At the optB88-vdW//rev-vdW-DF2 level, the loss of fluorine from Al(N(CH₃)₂)3F* to form Al(N(CH₃)₂)3* and F* on aluminum-terminated Al₃Ti(110) (remark: this method puts whole depositions too far uphill) shows a ΔE of reaction with adsorbates at infinite separation of 0.10 eV.
According to RPBE//rev-vdW-DF2, decomposition of adsorbed CCCHCC to adsorbed CCHCC and adsorbed atomic carbon on the Ru(101̄1) surface (remark: not checked against measurements) has a ΔE of reaction with adsorbates at infinite separation of -0.64 eV.
According to rev-vdW-DF2//r2SCAN+rVV10, the reaction O-BCl2* + NH3 → O-BCl(NH2)* + HCl (co-reactant's ligand exchange; following O-H* + BCl3 → O-BCl2* + HCl; the grafted B is bonded to one O of the surface) on α-cristobalite SiO₂(101) with 4.9 single Si-OH groups per nm² (cell cross-section 1.63 nm² parallel to the surface) (remark: not checked against measurements; other bonds change too) has a reaction energy ΔE, separated reactants → separated products of -0.38 eV.
At the optB88-vdW//rev-vdW-DF2 level, the bond scission of adsorbed CHNH that gives CH* and NH* on the Si-terminated (110) surface of Mo₃Si (remark: not checked against measurements) shows a ΔE of reaction with adsorbates at infinite separation of -0.36 eV.
According to optB88-vdW//r2SCAN+rVV10, the reaction MoO2Br2 → MoO2Br* + Br* on amorphous MoO3 with 4.1 OH per nm² (a model of molybdenum's native oxide) (1.46 nm² cell) (remark: not checked against measurements; one patch of a glass that a learned potential made) has an E(adsorbed products) − E(separated reactants) of -0.67 eV.
At the rev-vdW-DF2//r2SCAN+rVV10 level, the reaction [C5H13O2Si]* + Hf(NMe2)4 → NMe2* + [C5H13O2Si]Hf(NMe2)3* (Hf(NMe2)4 = tetrakis(dimethylamido)hafnium) at a full inhibitor layer of trimethoxy(propyl)silane (bound by Si(nPr)(OMe)3 → SiC5H13O2* + CH2O* + ½ H2; 2.0 per nm²) on bare Mo(110) (1.54 nm² cell) (remark: not checked against measurements; a product has no bond to the surface, and might desorb; other bonds change too) shows an E(adsorbed products) − E(separated reactants) of 0.13 eV.
At the rev-vdW-DF2 level, the reaction Ta((CH3)3CN)(NH3)* → Ta((CH3)3CN)* + NH3* on N-terminated ε-TaN(10-11) (remark: this method puts whole depositions too far uphill) shows a ΔE of reaction with adsorbates at infinite separation of -0.26 eV.
At the optB88-vdW//rev-vdW-DF2 level, the fragmentation of adsorbed W(CH₃)₃ into W(CH₃)₂ and CH₃ adspecies on Si-terminated t-WSi₂(112) (remark: this method puts whole depositions too far uphill) shows a ΔE of reaction with adsorbates at infinite separation of -1.83 eV.
At the RPBE//rev-vdW-DF2 level, BN* → B* + N* on Al/Ni-terminated NiAl(110) (remark: not checked against measurements) shows a ΔE of reaction with adsorbates at infinite separation of 0.83 eV.
At the HSE06-D3(BJ)//r2SCAN+rVV10 level, the reaction GeH4 → GeH3* + H* on dimerized Ge(100)-(2×1) surface saturated with one H atom per dimer atom (cell footprint 1.28 nm²) (remark: not checked against measurements) shows an E(adsorbed products) − E(separated reactants) of -0.41 eV.
At the optB88-vdW//rev-vdW-DF2 level, the decomposition of the BH adsorbate to B and H adatoms on copper (111) (remark: not checked against measurements) shows a ΔE of reaction with adsorbates at infinite separation of 1.04 eV.
At the rev-vdW-DF2//r2SCAN+rVV10 level, the reaction HfCl4 → HfCl3* + Cl* at a full inhibitor layer of iodoethane (bound by EtI → C2H4* + I* + ½ H2; 2.7 per nm²), less one molecule per cell, on bare tungsten(110) (cell footprint 1.48 nm²) (remark: not checked against measurements; the inhibitors move aside, over an unknown barrier; the reference layer relaxed to a lower form) shows an E(adsorbed products) − E(separated reactants) of -1.93 eV.
According to rev-vdW-DF2, the reaction AlCpCl* → Al(Cp)* + Cl* on Al/Sc-terminated Al3Sc(111) (remark: this method puts whole depositions too far uphill) has a ΔE of reaction with adsorbates at infinite separation of -0.07 eV.
At the optB88-vdW//rev-vdW-DF2 level, the surface reaction cyclo[CH(O)CHCH₂CH₂CHCH](ads) → chd(ads) + O(ads) on Ir(111) (chd: 1,3-cyclohexadiene) (remark: not checked against measurements) shows a ΔE of reaction with adsorbates at infinite separation of -0.52 eV.
At the r2SCAN on r2SCAN+rVV10 geometries level, the reaction Si-H + HF → Si-F + H2 of one molecule with one Si-H bond in silicon-rich hydrogenated amorphous silicon nitride (SiN:H) with 13% H (modelled as Si52N56H16) (at one 1.47 Å bond picked as typical, with the attacked Si bonded to 1 H and 3 N, and the leaving H to 1 Si) (remark: the same calculation in r2SCAN+rVV10 missed its lab check on reaction energies; the glass is a bond-switching model) shows a ΔEr (free gas + empty glass → reacted glass + free gaseous byproduct, < 0 if favorable) of -1.36 eV.
At the rev-vdW-DF2//r2SCAN+rVV10 level, the reaction O-H* + Hf(NMe2)4 → O-Hf(NMe2)3* + HNMe2 (Hf(NMe2)4 = tetrakis(dimethylamido)hafnium) at a full inhibitor layer of butanethiol (bound by BuSH + OH* → C4H9S* + H2O; 3.3 per nm²) on a-HfO₂ slab with 6.7 surface OH per nm² (cell footprint 1.19 nm²) (remark: not checked against measurements; one patch of a glass that a learned potential made) shows an E(adsorbed products) − E(separated reactants) of -0.41 eV and an overall reaction energy, separated reactants to separated products of -0.75 eV.
According to rev-vdW-DF2//r2SCAN+rVV10, the etch step (*O)(*Si)(*SiCl)SiCl + Cl2(g) → (*O)(*Si)SiCl2 + *SiCl2 (Cl2 breaking the Si-Si dimer bond; O inserted in one of its back bonds) on Si(100)-(2×1), with one Cl on each dimer atom (1.18 nm² cell) (remark: not checked against measurements; the molecule's second half may instead land elsewhere or escape) has a product energy minus the sum of the isolated reactant energies of -2.20 eV.
At the r2SCAN+rVV10//rev-vdW-DF2 level, the surface step Rh(CH₂CHCH₂)(CO)₂* + O* → Rh(CH₂CHCH₂)(CO)* + CO₂* on the (111) face of rhodium (remark: this method puts whole depositions too far uphill; the slab's lower magnetic state isn't used) shows a ΔE of reaction with adsorbates at infinite separation of 1.02 eV.
According to optB88-vdW//rev-vdW-DF2, MoO(OH)* → MoO₂* + H* on the Si-terminated (101̄1) surface of hexagonal MoSi₂ (remark: this method puts whole depositions too far uphill) has a ΔE of reaction with adsorbates at infinite separation of -0.44 eV.
According to optB88-vdW//rev-vdW-DF2, the reaction cyclo[C(CH2CH3)CH2CH2CHCH]* → EtCpH* + H* on Si-terminated NiSi2(111) (EtCpH: 1-ethylcyclopentadiene) (remark: not checked against measurements) has a ΔE of reaction with adsorbates at infinite separation of 0.26 eV.
According to ωB97M-V//r2SCAN+rVV10, the reaction AcOH → OAc* + H* (by O-H scission; AcOH = acetic acid) on m-ZrO₂(1̄11) hydroxylated with 4.5 bridging OH nm⁻² (cell footprint 1.33 nm²) (remark: not checked against measurements) has an E(adsorbed products) − E(separated reactants) of -1.59 eV.
According to rev-vdW-DF2, CH₃N(CH₂)CHCHN(CH₂)CH₃_ad → CH₃N(CH₂)CHCN(CH₂)CH₃_ad + H_ad on δ-Ni₂Si (100) (Ni-terminated, axes b < a < c) (remark: not checked against measurements) has a ΔE of reaction with adsorbates at infinite separation of 0.94 eV.
At the optB88-vdW//rev-vdW-DF2 level, CH₃N* dissociation to CH₂N* + H* over Si-terminated TiSi(210) (lattice constants b < c < a) (remark: not checked against measurements) shows a ΔE of reaction with adsorbates at infinite separation of 0.56 eV.
At the rev-vdW-DF2 level, the dissociation of adsorbed C₂H₅ into adsorbed CH₃CH and H on the Ni/Si-terminated NiSi(111) surface (remark: not checked against measurements) shows a ΔE of reaction with adsorbates at infinite separation of 0.13 eV.
According to r2SCAN+rVV10//rev-vdW-DF2, the dissociation of adsorbed CH₂CHCC into adsorbed CHCHCC and H on the Al/Ir-terminated IrAl(110) surface (remark: not checked against measurements) has a ΔE of reaction with adsorbates at infinite separation of -0.40 eV.
According to rev-vdW-DF2 on r2SCAN+rVV10 geometries, the reaction Si-C + NH3 → Si-NH2 + H-C of one molecule with one Si-C bond in hydrogenated a-SiCN containing 39 atom % H (Si₃₆N₂₂C₂₈H₅₄ supercell) (one site picked for a low-lying TS, d(Si–C) = 1.92 Å, attacked Si bound to 2 N + 2 C, leaving C to 1 H + 3 Si, ∠Si–C–X = 93°, 102°, 146°) (remark: the same calculation in r2SCAN+rVV10 missed its lab check on reaction energies; the glass is a bond-switching model) has an overall reaction energy from the free gas molecule and guest-free glass to the product (negative if downhill) of -0.35 eV.
According to HSE06-D3(BJ)//r2SCAN+rVV10, the reaction [C2H3O2]* + Ru(chd)(CO)3 → [C2H3O2]Ru(chd)(CO)2* + CO (Ru(chd)(CO)3 = tricarbonyl(1,3-cyclohexadiene)ruthenium) at a full inhibitor layer of acetic acid (bound by AcOH + NH2* → C2H3O2* + NH3; 4.3 per nm²), less one molecule per cell, on NH₂/NH-terminated amorphous Si₃N₄ (4.3 NH₂/nm², 4.3 NH/nm²) (cell footprint 1.16 nm²) (remark: not checked against measurements; its edge-sharing tetrahedra may be unusually reactive; one patch of a glass that a learned potential made; the slab has a lower form) has an E(adsorbed products) − E(separated reactants) of 0.65 eV.
According to rev-vdW-DF2, the reaction CH3C(CH2)(CH3)NH2* → CH3C(CH2)CH3* + NH2* on N/Ti-terminated TiN(100) (remark: not checked against measurements) has a ΔE of reaction with adsorbates at infinite separation of 0.14 eV.
According to RPBE//rev-vdW-DF2, the surface reaction BBB* → B2* + B* on the Si-terminated IrSi(011) surface (axes b < a < c) (remark: not checked against measurements) has a ΔE of reaction with adsorbates at infinite separation of 0.21 eV.
At the r2SCAN+rVV10//rev-vdW-DF2 level, the reaction cyclo[CCCCHCH]* → CCHCHCC* on Al-terminated RuAl(100) (remark: not checked against measurements) shows a ΔE of reaction with adsorbates at infinite separation of 0.55 eV.
According to r2SCAN+rVV10//rev-vdW-DF2, surface decomposition of CH₃NCCH₂* to CH₂CNCH₂* + H* on the Si termination of CoSi₂(111) (remark: not checked against measurements) has a ΔE of reaction with adsorbates at infinite separation of 1.04 eV.
At the RPBE//rev-vdW-DF2 level, the surface reaction Ti(CH₃C(CH₂)CH₃)(CH₃)Cl₂(ads) → Ti(CH₃)Cl₂(ads) + CH₃C(CH₂)CH₃(ads) on Al-terminated γ-TiAl(110) (remark: this method puts whole depositions too far uphill; may include the slab's own magnetism) shows a ΔE of reaction with adsorbates at infinite separation of -0.53 eV.